At the r2SCAN+rVV10 level, LiMg4Cu4Ge4 (P-43m) shows a least plasma energy over polarisations of 5.91 eV, a ratio of the second-greatest to the greatest of the three principal plasma energies of 1 and a share of sunlight that a flat surface absorbs of 37 %.

At the r2SCAN level, the palladium scandium telluride PdScTe (F-43m) (wavelength: 633, thickness: 10) shows a least plasma energy over polarisations of 4.07 eV, a ratio of the second-greatest to the greatest of the three principal plasma energies of 1, a reflectance at 633 nm of 22 %, a plasmonic quality −ε1/ε2 at 633 nm of 0.00, a lightness L* of 58 and a redness a* of -2.

At the r2SCAN level, the sodium bismuth oxide Na4Bi2O (P2/m) (wavelength: 633, thickness: 10) shows a least plasma energy over polarisations of 0.02 eV, a ratio of the second-greatest to the greatest of the three principal plasma energies of 0.73, a width of the clear window above the lowest plasmon of 0.48 eV, a reflectance at 633 nm of 62 %, a plasmonic quality −ε1/ε2 at 633 nm of 2.24 and a lightness L* of 83.

At the r2SCAN level, the calcium titanium tantalum nitride Ca6Ti3Ta5N14 (R-3m) shows a least plasma energy over polarisations of 1.32 eV, a ratio of the second-greatest to the greatest of the three principal plasma energies of 1, a share of sunlight that a flat surface absorbs of 50 %, a transmittance of daylight through a film 200 nm thick of 3 %, a plasmonic quality −ε1/ε2 at 555 nm of 0.00 and a reflectance at 555 nm of 22 %.

At the r2SCAN level, the copper zinc iron sulfide Cu5Zn3FeS9 (P31m) (wavelength: 555, thickness: 200) shows a least plasma energy over polarisations of 2.19 eV, a ratio of the second-greatest to the greatest of the three principal plasma energies of 1, a reflectance at 555 nm of 29 %, a plasmonic quality −ε1/ε2 at 555 nm of 0.00, a lightness L* of 59 and a redness a* of -6.

At the r2SCAN level, the lanthanum platinum oxide LaPt2O4 (P42/mmc) shows a least plasma energy over polarisations of 0.92 eV, a ratio of the second-greatest to the greatest of the three principal plasma energies of 1, a share of sunlight that a flat surface absorbs of 55 %, a transmittance of daylight through a film 10 nm thick of 90 %, a plasmonic quality −ε1/ε2 at 633 nm of 0.00 and a reflectance at 633 nm of 30 %.

According to r2SCAN, KSnS2 (P63/mmc) (wavelength: 633, thickness: 10) has a least plasma energy over polarisations of 1.24 eV, a ratio of the second-greatest to the greatest of the three principal plasma energies of 1, a width of the clear window above the lowest plasmon of 0.94 eV, a reflectance at 633 nm of 19 %, a plasmonic quality −ε1/ε2 at 633 nm of 0.00 and a lightness L* of 56.

According to r2SCAN, Ba9Sn5Br16 (R-3m) (wavelength: 555, thickness: 200) has a least plasma energy over polarisations of 0.00 eV, a ratio of the second-greatest to the greatest of the three principal plasma energies of 1, a reflectance at 555 nm of 28 %, a plasmonic quality −ε1/ε2 at 555 nm of 0.00, a lightness L* of 59 and a redness a* of 0.00.

At the r2SCAN level, Rb5Ge2H4 (P-1) shows a least plasma energy over polarisations of 0.98 eV, a ratio of the second-greatest to the greatest of the three principal plasma energies of 0.89, a share of sunlight that a flat surface absorbs of 58 %, a transmittance of daylight through a film 200 nm thick of 13 %, a plasmonic quality −ε1/ε2 at 555 nm of 0.00 and a reflectance at 555 nm of 6 %.

At the r2SCAN level, the magnesium copper phosphide MgCu4P2 (P42/mnm) (wavelength: 633, thickness: 10) shows a least plasma energy over polarisations of 2.64 eV, a ratio of the second-greatest to the greatest of the three principal plasma energies of 0.66, a reflectance at 633 nm of 42 %, a plasmonic quality −ε1/ε2 at 633 nm of 0.00, a lightness L* of 75 and a redness a* of -4.

According to PBEsol, the Pd-In compound PdIn (Pm-3m) (wavelength: 633, thickness: 10) has a least plasma energy over polarisations of 7.79 eV, a ratio of the second-greatest to the greatest of the three principal plasma energies of 1, a reflectance at 633 nm of 42 %, a plasmonic quality −ε1/ε2 at 633 nm of 0.20, a lightness L* of 73 and a redness a* of -2.

At the r2SCAN level, the yttrium copper oxide Y3Cu2O6 (I4/mmm) shows a least plasma energy over polarisations of 0.01 eV, a ratio of the second-greatest to the greatest of the three principal plasma energies of 1, a share of sunlight that a flat surface absorbs of 68 %, a transmittance of daylight through a film 10 nm thick of 94 %, a plasmonic quality −ε1/ε2 at 633 nm of 0.00 and a reflectance at 633 nm of 7 %.

At the r2SCAN level, NaFeNb2O6 (P42/nmc) (wavelength: 633, thickness: 10) shows a least plasma energy over polarisations of 2.47 eV, a ratio of the second-greatest to the greatest of the three principal plasma energies of 0.98, a width of the clear window above the lowest plasmon of 0.00 eV, a reflectance at 633 nm of 6 %, a plasmonic quality −ε1/ε2 at 633 nm of 0.00 and a lightness L* of 36.

According to r2SCAN, the terbium aluminum carbide TbAl2C2 (P-3m1) has a least plasma energy over polarisations of 1.51 eV, a ratio of the second-greatest to the greatest of the three principal plasma energies of 1, a share of sunlight that a flat surface absorbs of 49 %, a transmittance of daylight through a film 200 nm thick of 0.00 %, a plasmonic quality −ε1/ε2 at 555 nm of 0.00 and a reflectance at 555 nm of 25 %.

At the r2SCAN level, the lanthanum zirconium nitride LaZrN2 (R-3m) shows a least plasma energy over polarisations of 5.39 eV, a ratio of the second-greatest to the greatest of the three principal plasma energies of 1, a share of sunlight that a flat surface absorbs of 44 %, a transmittance of daylight through a film 10 nm thick of 83 %, a plasmonic quality −ε1/ε2 at 633 nm of 0.78 and a reflectance at 633 nm of 42 %.

According to r2SCAN, Mg3TaO2N2 (R-3m) has a least plasma energy over polarisations of 0.14 eV, a ratio of the second-greatest to the greatest of the three principal plasma energies of 1, a share of sunlight that a flat surface absorbs of 56 %, a transmittance of daylight through a film 200 nm thick of 67 %, a plasmonic quality −ε1/ε2 at 555 nm of 0.00 and a reflectance at 555 nm of 6 %.

At the r2SCAN+rVV10 level, SiC9 (Pnnm) shows a least plasma energy over polarisations of 1.31 eV, a ratio of the second-greatest to the greatest of the three principal plasma energies of 0.83, a share of sunlight that a flat surface absorbs of 62 %, a transmittance of daylight through a film 10 nm thick of 42 %, a plasmonic quality −ε1/ε2 at 1064 nm of 0.00 and a reflectance at 1064 nm of 46 %.

According to r2SCAN, the barium tantalum oxide BaTa3O8 (Cmmm) has a least plasma energy over polarisations of 0.93 eV, a ratio of the second-greatest to the greatest of the three principal plasma energies of 0.39, a share of sunlight that a flat surface absorbs of 67 %, a transmittance of daylight through a film 10 nm thick of 97 %, a plasmonic quality −ε1/ε2 at 633 nm of 0.00 and a reflectance at 633 nm of 6 %.

According to r2SCAN, the actinium tantalum oxide AcTa2O6 (P4/mmm) has a least plasma energy over polarisations of 2.76 eV, a ratio of the second-greatest to the greatest of the three principal plasma energies of 1, a share of sunlight that a flat surface absorbs of 63 %, a transmittance of daylight through a film 10 nm thick of 94 %, a plasmonic quality −ε1/ε2 at 633 nm of 0.00 and a reflectance at 633 nm of 4 %.

According to r2SCAN, the scandium titanium nitride ScTiN2 (R-3m) has a least plasma energy over polarisations of 5.61 eV, a ratio of the second-greatest to the greatest of the three principal plasma energies of 1, a share of sunlight that a flat surface absorbs of 46 %, a transmittance of daylight through a film 200 nm thick of 1 %, a plasmonic quality −ε1/ε2 at 555 nm of 0.00 and a reflectance at 555 nm of 19 %.

According to PBEsol, the calcium zirconium nitride CaZr2N3 (P-3m1) (wavelength: 633, thickness: 10) has a least plasma energy over polarisations of 3.01 eV, a ratio of the second-greatest to the greatest of the three principal plasma energies of 1, a width of the clear window above the lowest plasmon of 0.00 eV, a reflectance at 633 nm of 14 %, a plasmonic quality −ε1/ε2 at 633 nm of 0.00 and a lightness L* of 52.

At the r2SCAN level, Na2Nd2TbTe2Se3 (R3m) (wavelength: 633, thickness: 10) shows a least plasma energy over polarisations of 0.12 eV, a ratio of the second-greatest to the greatest of the three principal plasma energies of 1, a width of the clear window above the lowest plasmon of 0.00 eV, a reflectance at 633 nm of 34 %, a plasmonic quality −ε1/ε2 at 633 nm of 0.00 and a lightness L* of 51.

According to r2SCAN, Ca9Pd (P-31m) has a least plasma energy over polarisations of 3.23 eV, a ratio of the second-greatest to the greatest of the three principal plasma energies of 1, a share of sunlight that a flat surface absorbs of 24 %, a transmittance of daylight through a film 10 nm thick of 66 %, a plasmonic quality −ε1/ε2 at 633 nm of 2.32 and a reflectance at 633 nm of 79 %.

According to r2SCAN, NaCuMn4Te6 (Cm) (wavelength: 633, thickness: 10) has a least plasma energy over polarisations of 1.38 eV, a ratio of the second-greatest to the greatest of the three principal plasma energies of 0.95, a reflectance at 633 nm of 14 %, a plasmonic quality −ε1/ε2 at 633 nm of 0.00, a lightness L* of 50 and a redness a* of -5.